GGA-PBE run on CdZnC4N4S4 in I-4, N_{S}×, 28-atom supercell, elemental reference states (remark: doubtful: it includes the strain energy of another functional's geometry) finished: formation energy = 1.9 eV